Simulation summary

| Compound | Symmetry | Case | Functional | Remark | Result |
|---|---|---|---|---|---|
| LaNI | C2/m, No. 12 | - | r2SCAN+rVV10 | - | volume 26.6 Å3/atom |
| (10-1) double perovskite Sr2CaReO6 surface | - | top layer O, then O | r2SCAN | - | surface energy γ 1.19 J/m^2 |
| (100) C14H28CoN2O12 surface | P-1, No. 2 | top layer H, then C, from the bulk band edges | HSE06 | - | IP 6.04 eV |
| HgGa4Sb4Te | R3m, No. 160 | V_Hg center, optimal growth conditions for forming the defect | r2SCAN+rVV10 with HSE06 band edges | - | midgap formation energy 0.60 eV |
| (100) Ni2TiO4 surface | Fd-3m, No. 227 | top layer half a layer of Ni2O4, then Ti | r2SCAN+U | - | μ_loc (topmost Ni atoms) 1.54 μ_B |
| GdTi0.875Al0.125O3 | Pnma | random alloy | HSE06 | - | calculated E_gap 2.11 eV |
| zircon-type HfSiO4 | - | H_i–V_Hf | HSE06 | the host may rearrange around v_Hf–H_i(+2); the host may rearrange around v_Hf(+2) | complex binding energy for Fermi energy at the valence band edge (positive if bound) 0.83 eV |
| beta-NaFeO2-type MgSiN2 | - | V_Mg center | r2SCAN with HSE06 band edges | further charges may be stable | 0–0 transition energy for electron capture starting from charge state -1 3.45 eV; dFC (electron capture, initial charge state -1) 0.78 eV; mean phonon energy Eph for capture of an electron by the -1 charge state 86 meV; HR factor S, lower limit (e⁻ capture, charge state -1) 9.0; classical energy barrier to non-radiative electron capture by the defect in charge state -1 2.29 eV; emission peak energy for radiative electron capture in charge state -1 2.67 eV |
| (11-21) Zr3Ni2PdAl3 surface | P-62m, No. 189 | top layer PdAl, then Zr and, on the other side, top layer 2 Ni, then 2 Zr | r2SCAN | - | average surface formation energy 1.85 J/m^2; average isotropic surface stress (positive = tensile) 1.6 N/m |
| Al2O3 | Pbcn | Ti on Al's site | r2SCAN with HSE06 band edges | - | trap level Et − Ev (+/0) 4.18 eV; trap depth Ec − Et (+/0) 3.31 eV; trap level Et − Ev (0/-) 6.26 eV; trap depth Ec − Et (0/-) 1.23 eV |
| CaHAsO4·H2O | Pbcn | Si on As's site | r2SCAN+rVV10 with HSE06 band edges | further charges may be stable | 0–0 transition energy for electron capture starting from charge state 0 4.72 eV; dFC (electron capture, initial charge state 0) 1.36 eV; mean phonon energy Eph for capture of an electron by the 0 charge state 87 meV; HR factor S, lower limit (e⁻ capture, charge state 0) 15.7; classical energy barrier to non-radiative electron capture by the defect in charge state 0 2.09 eV; emission peak energy for radiative electron capture in charge state 0 3.37 eV |
| ZnGa2SeS3 | P1 | (201) surface, ending in ZnGa2SeS3 over ZnGa2SeS3, from the bulk band edges | HSE06 | - | electron affinity 3.81 eV |
| Sc6NiTe2 | P-62m | (10-10) surface, ending in Sc over Te | r2SCAN | - | perpendicular relaxation of the outermost scandium atoms away from the slab's central plane -0.31 Å |
| Si | - | N_Si–Au_Si | r2SCAN | - | trap level Et − Ev (+/0) 0.05 eV; trap level Et − Ev (0/-) 0.54 eV |
| CsBF4 | Pnma | interstitial H, in the growth that favours it most | r2SCAN with HSE06 band edges | - | defect formation energy at the valence band maximum (q = +1) -3.29 eV; defect formation energy at the valence band maximum (q = 0) 3.29 eV; defect formation energy at the valence band maximum (q = -1) 9.40 eV |
| (100) Y3Rh surface | Pnma, No. 62 | top layer 2 Y, then Rh | r2SCAN | - | work function Φ 2.80 eV |
| α-quartz SiO2 | P3221, No. 154 | V_O–Mg_Si | r2SCAN | - | trap level Et − Ev (+/0) 0.73 eV; trap level Et − Ev (0/-) 3.99 eV; trap level Et − Ev (-/2-) 4.48 eV |
| CdS | P63mc, No. 186 | Cl_S center, Wyckoff position 2a (0, 0, 0.13) | HSE06 | - | trap level Et − Ev (+/0) 2.14 eV; trap depth Ec − Et (+/0) 0.03 eV |
| (210) Sr6ZrO8 surface | Fm-3m, No. 225 | top layer ZrO2 (out of Sr2ZrO2), then O, from the bulk band edges | HSE06 | - | electron affinity 0.40 eV |
| (110) NiP2O6 surface | C2/c, No. 15 | top layer half a layer of Ni, then Ni and O, from the bulk band edges | r2SCAN+U | - | electron affinity 3.03 eV |
| Na3As-type Li3P | - | V_P center, optimal growth conditions for forming the defect | r2SCAN with HSE06 band edges | further charges may be stable | midgap formation energy 0.00 eV |
| AgCuAl2Se4 | I-42m, No. 121 | Si_Al center | r2SCAN with HSE06 band edges | - | number of unpaired electrons (q = +1) 0.00; number of unpaired electrons (q = 0) 1; number of unpaired electrons (q = -1) 0.00 |
| Ag2Al2TeSe3 | C2, No. 5 | Sr_Ag center | r2SCAN+rVV10 with HSE06 band edges | - | trap level Et − Ev (+/0) 2.16 eV; trap depth Ec − Et (+/0) 0.03 eV |
| (001) C4H14Br4N2Pb surface | P-1, No. 2 | top layer 2 H, then 2 H and N, from the bulk band edges | HSE06 | - | electron affinity 2.29 eV |
| (011) Mn2CoIn surface | Imm2, No. 44 | top layer half a layer of Mn, then In | r2SCAN | - | work function Φ 3.93 eV |
| (10-11) ScZr2N3 surface | P-3m1, No. 164 | top layer half a layer of N, then Zr, N and Sc | r2SCAN | - | surface energy γ 2.01 J/m^2 |
| CuHg2GaS4 | I-4 | Si on Ga's site, in the growth that favours it most | r2SCAN with HSE06 band edges | - | midgap formation energy -0.13 eV |
| zinc-blende SiGe | F-43m | vacancy of Ge next to interstitial O, an ordered alloy | r2SCAN | the host may rearrange around v_Ge–O_i(-1); v_Ge–O_i(-2) can rearrange into a lower defect; the host may rearrange around v_Ge–O_i(-2); v_Ge–O_i can rearrange into a lower defect | trap level Et − Ev (-/2-) 0.64 eV |
| Ag2PO3F | C2/c, No. 15 | F_i center | r2SCAN with HSE06 band edges | further charges may be stable | 0–0 transition energy for electron capture starting from charge state 0 1.21 eV; dFC (electron capture, initial charge state 0) 0.68 eV; mean phonon energy Eph for capture of an electron by the 0 charge state 58 meV; classical energy barrier to non-radiative electron capture by the defect in charge state 0 0.10 eV; emission peak energy for radiative electron capture in charge state 0 0.53 eV; emission FWHM at 300 K for electron capture in charge state 0 0.52 eV |
| MoO3 | P63/m | interstitial Li | r2SCAN with HSE06 band edges | further charges may be stable | trap level Et − Ev (+/0) 3.48 eV; trap depth Ec − Et (+/0) 0.84 eV |
| Cu2CdSiTe2S2 | Fmm2, No. 42 | V_Si center | HSE06 | - | trap level Et − Ev (2+/+) 0.15 eV; trap depth Ec − Et (2+/+) 1.02 eV; trap level Et − Ev (+/0) 0.29 eV; trap depth Ec − Et (+/0) 0.88 eV; trap level Et − Ev (0/2-) 0.48 eV; trap depth Ec − Et (0/2-) 0.69 eV |
| pabstite (BaSnSi3O9) | - | Si_Sn center | r2SCAN with HSE06 band edges | - | emission FWHM at 300 K for electron capture in charge state +1 0.83 eV |